DFT results

Within DFT (r2SCAN), ordered TiGe0.25Si1.75 [I2_12_12_1] is found to have a K0 of 146 GPa.

Within r²SCAN+rVV10 with HSE06 band edges, Fm-3m Au(111) on P21/c BaO2H2(001) (remark: this method failed a lab check: a barrier's change between two metals on one substrate) is found to have a Schottky barrier height for electrons of 4.28 eV and a Schottky barrier height for holes of 2.20 eV.

Within r²SCAN+rVV10, Pm-3m PbTiO3(100) on F-43m ZnS(100) is found to have an ideal work of separation (W_sep) of 1.10 J m-2, a d_min (film–substrate) of 1.95 Å and an interfacial dipole energy of -0.0422 eV.

Within r²SCAN+rVV10, a MgTi2O5(001)/cubic GeTe(111) stack is found to have an ideal work of separation (W_sep) of 0.554 J m-2, a d_min (film–substrate) of 1.92 Å and an interfacial dipole energy of -1.88 eV.

Within HSE06+SOC, a GaN/InxAl1−xN (x = 0.1875) heterostructure, strained to AlN (0001) is found to have a CBO (In0.1875Al0.8125N − GaN) of 0.198 eV, a calculated bandgap of GaN of 3.32 eV and a calculated bandgap of In0.1875Al0.8125N of 3.61 eV.

The (001) facet of Ba2 Nb5 O9 [P4/mmm] was studied in DFT (r2SCAN), where its surface energy equals 1.11 J m-2.

an IrO2(100)/rhombohedral BaTiO3(11-20) stack was studied in r²SCAN+rVV10, where its d_min (film–substrate) equals 1.95 Å and its interfacial dipole energy equals 1.82 eV.

a CdTe(100)/trigonal La2O3(0001) stack was studied in r²SCAN+rVV10, where its ideal work of separation (W_sep) equals 0.497 J m-2, its d_min (film–substrate) equals 2.24 Å and its interfacial dipole energy equals 0.841 eV.

Within r²SCAN+rVV10, an InGaP2(100) [zincblende (110)]/ZnSe(110) stack is found to have an ideal work of separation (W_sep) of 1.46 J m-2, a d_min (film–substrate) of 2.31 Å and an interfacial dipole energy of 0.157 eV.

a XeIF7(001)/CaGeN2(110) stack was studied in r²SCAN+rVV10, where its ideal work of separation (W_sep) equals 1.17 J m-2, its d_min (film–substrate) equals 1.82 Å and its interfacial dipole energy equals 4.26 eV.

Within r²SCAN+rVV10, an Al(100)/Cu(100) stack is found to have an ideal work of separation (W_sep) of 3.21 J m-2, a d_min (film–substrate) of 2.41 Å and a work function of Al minus that of Cu of -0.285 eV.

a Cu3TaS4(110)/YScO3(100) stack was studied in r²SCAN+rVV10, where its ideal work of separation (W_sep) equals 1.12 J m-2, its d_min (film–substrate) equals 1.80 Å and its interfacial dipole energy equals 0.0479 eV.

Within r²SCAN+rVV10 with HSE06 band edges, Rh(111) deposited on YF3(010) is found to have a Schottky barrier height for electrons of 3.93 eV.

The (211) surface of θ-CuAl2 [I4/mcm] was studied in DFT (r2SCAN), where its surface energy equals 1.25 J m-2.

BaO2(001) grown on TiS3(001) was studied in r²SCAN+rVV10 with HSE06 band edges, where its VBO (BaO2 − TiS3) equals -0.179 eV and its CBO (BaO2 − TiS3) equals 2.59 eV.

Within HSE06+SOC, Zn0.1875Cd0.8125Se/Hg0.125Cd0.8125Mg0.0625S0.9375Se0.0625 on InP(001) is found to have a CBO (Hg0.125Cd0.8125Mg0.0625S0.9375Se0.0625 − Zn0.1875Cd0.8125Se) of -0.0767 eV, a VBO (Zn0.1875Cd0.8125Se − Hg0.125Cd0.8125Mg0.0625S0.9375Se0.0625) of 0.479 eV, a calculated bandgap of Zn0.1875Cd0.8125Se of 1.46 eV and a calculated bandgap of Hg0.125Cd0.8125Mg0.0625S0.9375Se0.0625 of 1.86 eV.

Within r²SCAN+rVV10, Ni(111) deposited on HfSiO4(101) (remark: this method failed a lab check: a work of adhesion's change between two substrates) is found to have a separation work of 1.51 J m-2, a work of adhesion Wad (at most 2γ_metal) of 1.51 J m-2 and an equilibrium wetting angle θeq of 113 degrees.

a BaAg2(011)/TiB2(10-11) stack was studied in r²SCAN+rVV10, where its ideal work of separation (W_sep) equals 1.61 J m-2, its d_min (film–substrate) equals 2.28 Å and its work function of BaAg2 minus that of TiB2 equals -2.28 eV.

a CdS1−xSex (x = 0.1875)/CdxMg1−xSe (x = 0.625) heterostructure, strained to InP (110) was studied in HSE06+SOC, where its CBO (Cd0.625Mg0.375Se − CdS0.8125Se0.1875) equals 0.388 eV, its VBO (CdS0.8125Se0.1875 − Cd0.625Mg0.375Se) equals -0.252 eV, its calculated bandgap of CdS0.8125Se0.1875 equals 1.91 eV and its calculated bandgap of Cd0.625Mg0.375Se equals 2.05 eV.

P4/mmm TiAlN2(001) [rock salt (100)] on I4/mmm Bi2O2Se(103) was studied in r²SCAN+rVV10 (remark: this method failed a lab check: work of separation), where its ideal work of separation (W_sep) equals 1.94 J m-2.

P4132 Nb3Al2C(100) on Fm-3m NaI(100) was studied in r²SCAN+rVV10 with HSE06 band edges (remark: this method failed a lab check: a barrier's change between two metals on one substrate), where its Schottky barrier height for electrons equals 1.12 eV and its Schottky barrier height for holes equals 3.35 eV.

BeSe [P63/mmc] was studied in DFT (r2SCAN), where its volume equals 14.8 A^3/atom.

SrZn2P2(0001) grown on GaAs(111)B was studied in r²SCAN+rVV10 with HSE06 band edges, where its VBO (SrZn2P2 − GaAs) equals -0.232 eV and its CBO (SrZn2P2 − GaAs) equals -0.0921 eV.

Within r²SCAN+rVV10, a Pt2Si(101)/Ge(111) stack (remark: this method failed a lab check: work of separation) is found to have an ideal work of separation (W_sep) of 2.78 J m-2.

Within r²SCAN+rVV10, an YPt3(110)/Sc2O3(110) stack (remark: this method failed a lab check: work of separation) is found to have an ideal work of separation (W_sep) of 1.57 J m-2.

Ag2SO4(001) grown on BaSnO3(100), coincidence cell 3 was studied in r²SCAN+rVV10 with HSE06 band edges, where its VBO (Ag2SO4 − BaSnO3) equals 0.629 eV and its CBO (Ag2SO4 − BaSnO3) equals 1.21 eV.

Within HSE06+SOC, Al0.1875Ga0.8125N/In0.1875Al0.6875Ga0.125N on Al0.1875Ga0.8125N(0001) is found to have a CBO (In0.1875Al0.6875Ga0.125N − Al0.1875Ga0.8125N) of 0.00760 eV, a calculated bandgap of Al0.1875Ga0.8125N of 3.60 eV and a calculated bandgap of In0.1875Al0.6875Ga0.125N of 3.80 eV.

Ag3PS4(100) grown on SnO2(110) was studied in r²SCAN+rVV10 with HSE06 band edges, where its VBO (Ag3PS4 − SnO2) equals 1.97 eV and its CBO (Ag3PS4 − SnO2) equals 1.42 eV.

the NdSe(100)/NiF2(100) contact was studied in r²SCAN+rVV10 with HSE06 band edges (remark: this method failed a lab check: a barrier's change between two metals on one substrate; 4f levels left out), where its Schottky barrier height for electrons equals 2.18 eV and its Schottky barrier height for holes equals 3.81 eV.

Within r²SCAN+rVV10, a HgCdTe2(100) [zincblende (110)]/CdZnTe2(100) [zincblende (110)] stack, coincidence cell 3 is found to have an ideal work of separation (W_sep) of 0.778 J m-2, a d_min (film–substrate) of 2.63 Å and an interfacial dipole energy of -0.226 eV.

a Li(110)/Sb(0001) stack, coincidence cell 2 was studied in r²SCAN+rVV10, where its ideal work of separation (W_sep) equals 0.963 J m-2, its d_min (film–substrate) equals 2.60 Å and its work function of Li minus that of Sb equals -1.03 eV.

Within r²SCAN+rVV10 with HSE06 band edges, I4/mmm Ba2ZrO4(001) on Fm-3m NaF(100) is found to have a VBO (Ba2ZrO4 − NaF) of 3.75 eV and a CBO (Ba2ZrO4 − NaF) of -0.477 eV.